pristine surface of amorphous Al2O3, Ti atom (in Cl3Ti; bonded to 3 Cl, and to 2 O of the surface) of reacted TiCl4 (split into Cl3Ti (on Al and O) and Cl (on Al)), coverage 0.90 per nm² / r²SCAN on r²SCAN+rVV10 geometries (remark: one small patch, and a learned potential made the glass; other products may be lower; less sure, as electrons probably drifted into a level that the hole pulls down) / final-state Bader charge of Ti, including the core-hole charge: 1.83 e / Bader electrons gained by the adsorbate upon core-hole creation (overestimates the charge transfer): 0.56
clean (001) face of TiSi2 in the C54 structure, surface Ti atom (bonded to 8 Si, and to F of the adsorbate; 0.1 Å above the adsorbate-free surface's top heavy atom) beside intact adsorbed SiF4, coverage 0.64 per nm² / r²SCAN on r²SCAN+rVV10 geometries (remark: the thin slab distorts; the surface is metastable, as it has a lower form; a bond of the surface opens) / ground-state Bader charge of Ti: 1.37 e / final-state Bader charge of Ti, including the core-hole charge: 0.98 e
single Ti atom on free-standing ML 1H-NbS2 with one empty S column, where it lands / rev-vdW-DF2 / atoms-in-molecules (AIM) charge on Ti: 1.02 e / Ti magnetic moment (Hirshfeld): 0.00 μ_B / total spin magnetic moment: 0 μ_B / r_min(Ti–S): 2.30 angstrom / r_min(Ti–Nb): 2.69 angstrom
anatase TiO2, O vacancy, charge +2, atom: Ti with 5 O at 1.80 to 1.93 Å, 1.8 Å from the defect / DFT-r2SCAN / ground-state Bader charge of Ti: 2.28 e / change in Ti Bader charge relative to the perfect crystal: -0.05 e
clean (100)-oriented TiN surface, surface Ti atom (bonded to 5 N, and to Cl of the adsorbate; 0.1 Å below the adsorbate-free surface's top heavy atom; one of 3 alike) beside intact adsorbed BCl3, coverage 0.86 per nm² / r²SCAN on r²SCAN+rVV10 geometries / ground-state Bader charge of Ti: 1.82 e / final-state Bader charge of Ti, including the core-hole charge: 1.45 e / spread of initial-state Ti 2p3/2 binding-energy shifts over like sites (maximum minus minimum): 0.07 eV
cubic Si in Fd-3m, cubic, Ti replacing Si at the coherent twin interface with (111) twin plane, charge 0 / r²SCAN (VASP) / Q_Bader(Ti), site nearest the fault plane: 1.2 e / closest titanium–silicon contact at the position nearest the plane of the fault: 2.496 angstrom / off-center displacement of Ti at the site closest to the fault plane: 0.02 angstrom / titanium Bader net charge away from the fault (bulk-like site): 1.2 e / smallest titanium–silicon separation well away from the fault: 2.503 angstrom / off-center displacement of Ti far from the fault: 0.00 angstrom
0.25 ML O(hcp)/Ru(0001)-(2×2), Ti atom (in Cl3Ti; bonded to 3 Cl, and to 2 O and Ru of the surface) of reacted TiCl4 (split into Cl3Ti (on O and Ru) and Cl (on Ru)), coverage 0.99 per nm² / r²SCAN on r²SCAN+rVV10 geometries (remark: other products may be lower) / ground-state Bader charge of Ti: 2.05 e / final-state Bader charge of Ti, including the core-hole charge: 1.69 e / Bader electrons gained by the adsorbate upon core-hole creation (overestimates the charge transfer): 1.21
tetragonal Al2Cu in I4/mcm, tetragonal, vacancy-mediated Ti diffusion, on Al's site, paired with a vacancy of Al / DFT-r2SCAN / QTAIM charge of Ti in the ground-state configuration: 1.20 e / μ(Ti) in the lowest-energy state: 0.0 μ_B / relaxation volume Ω_rel of the lowest-energy state: -10.1 Å3 / closest Ti-Al contact in the lowest-energy structure: 2.80 angstrom / closest Ti-Cu contact in the lowest-energy structure: 3.15 angstrom
cubic HfN in Fm-3m, cubic, Ti_{i} migration / DFT-r2SCAN / q_Bader(Ti) at the transition state: 0.96 e / transition-state titanium magnetic moment: 0.0 μ_B / defect relaxation volume in the saddle-point configuration: 21.9 Å3 / shortest Ti-N interatomic distance at the saddle point: 1.93 angstrom / shortest Ti-Hf interatomic distance at the saddle point: 2.09 angstrom
TiN(001)/amorphous HfO2/TiN(001) with an excess of 5.2 O atoms nm⁻², Ti atom (bonded to 2 O at 1.85 to 2.20 Å and 4 N at 2.07 to 2.15 Å; bonded to the added O; in the electrode's outer plane) at O on N's site (in the electrode's outer plane) in a stack / DFT-r2SCAN (remark: one small model of the interface; the stack has a lower, rebuilt form) / ground-state Bader charge of Ti: 2.04 e
amorphous HfO2 between Ti3AlC(001) electrodes, Ti atom (bonded to 1 O at 1.99 Å, 1 C at 2.10 Å and 3 Al at 2.75 to 3.11 Å; in the electrode's outer plane) in a stack / DFT-r2SCAN (remark: one small model of the interface; the stack's own moments are left out) / ground-state Bader charge of Ti: 1.31 e
MIM capacitor with TiN(001) electrodes, amorphous HfO2 and amorphous SiO2 dielectrics and 1.7 added O per nm², Ti atom (bonded to 6 N at 1.88 to 2.41 Å; bonded to the added N; 0.3 Å outside the electrode's outer plane against the amorphous HfO2) at interstitial N (2.1 Å into the amorphous HfO2 from the electrode's outer plane) in a stack / DFT-r2SCAN (remark: one small model of the interface; includes a wider rearrangement of the stack) / ground-state Bader charge of Ti: 1.99 e
TiN(001)/amorphous Ta2O5/TiN(001) with an excess of 5.2 O atoms nm⁻², Ti atom (bonded to 5 N at 1.94 to 2.13 Å; in the electrode's outer plane) in a stack / DFT-r2SCAN (remark: one small model of the interface) / ground-state Bader charge of Ti: 1.92 e
tetragonal Mo2N in I4_1/amd, tetragonal, vacancy-mediated Ti diffusion, on Mo's site, paired with a vacancy of Mo / DFT-r2SCAN / QTAIM charge of Ti in the ground-state configuration: 1.51 e / μ(Ti) in the lowest-energy state: 0.0 μ_B / relaxation volume Ω_rel of the lowest-energy state: -2.1 Å3 / closest Ti-N contact in the lowest-energy structure: 1.99 angstrom
ZrN in Fm-3m, Ti migration by the interstitial mechanism / DFT-r2SCAN / QTAIM charge of Ti in the ground-state configuration: 1.34 e / μ(Ti) in the lowest-energy state: 0.0 μ_B / relaxation volume Ω_rel of the lowest-energy state: 20.1 Å3 / closest Ti-N contact in the lowest-energy structure: 1.98 angstrom / closest Ti-Zr contact in the lowest-energy structure: 2.40 angstrom
one Ti atom on free-standing monolayer 1H-MoTe2 with O in place of one Te of the upper face, where it lands from above / r²SCAN+rVV10 / atoms-in-molecules (AIM) charge on Ti: 1.37 e / Ti magnetic moment (Hirshfeld): 0.17 μ_B / total spin magnetic moment: 0 μ_B / r_min(Ti–O): 2.06 angstrom / r_min(Ti–Mo): 2.39 angstrom / r_min(Ti–Te): 2.63 angstrom